Task: estimate the r2SCAN result for the Mössbauer signal from 99Ru nuclei in In1 Ru5 V4 (space group P4/mmm, no. 123).
Answer: average isomer shift relative to Ru metal -0.05 mm/s

Task: estimate the r2SCAN result for the Mössbauer signal from 99Ru nuclei in Ru4 Ti3 Zn1 (space group P4/mmm, no. 123).
Answer: average isomer shift relative to Ru metal -0.11 mm/s

Task: estimate the r2SCAN result for the Mössbauer signal from 99Ru nuclei in Fe1 Ru5 Ti6 (space group Immm, no. 71).
Answer: average isomer shift relative to Ru metal 0.06 mm/s

Task: estimate the r2SCAN result for the Mössbauer signal from 99Ru nuclei in ordered Zr0.8Ti0.2Ru (space group P4/mmm, no. 123).
Answer: average isomer shift relative to Ru metal -0.04 mm/s

Task: estimate the r2SCAN result for the Mössbauer signal from 99Ru nuclei in O16 Ru7 Ti1 (space group Immm, no. 71).
Answer: average isomer shift relative to Ru metal -0.24 mm/s

Task: estimate the r2SCAN result for the Mössbauer signal from 99Ru nuclei in Ba4 La1 O12 Ru3 (space group C2/m, no. 12).
Answer: average isomer shift relative to Ru metal -0.12 mm/s

Q: What does r2SCAN give for the Mössbauer signal from 99Ru nuclei in Ga6 Ru5 Sc1 (space group Immm, no. 71)?
A: The average isomer shift relative to Ru metal is -0.61 mm/s.

Task: estimate the r2SCAN result for the 99Ru Mössbauer spectrum of Sc3Ru4Al (space group Pmmm).
Answer: average isomer shift relative to Ru metal -0.22 mm/s

Q: What does r2SCAN give for the 99Ru Mössbauer spectrum of TiRu3P2 (space group Pmc21)?
A: The average isomer shift relative to Ru metal is -0.42 mm/s.

Q: What does r2SCAN give for the Mössbauer signal from 99Ru nuclei in Nb5 Ru6 Sn1 (space group Immm, no. 71)?
A: The average isomer shift relative to Ru metal is -0.11 mm/s.

Task: estimate the r2SCAN result for the Mössbauer signal from 99Ru nuclei in Al12 Ru4 Y3 (space group P6_3/mmc, no. 194).
Answer: average isomer shift relative to Ru metal -0.25 mm/s

Q: What does r2SCAN give for the Mössbauer signal from 99Ru nuclei in Mo1 Ru4 Zr5 (space group P4/mmm, no. 123)?
A: The average isomer shift relative to Ru metal is -0.05 mm/s.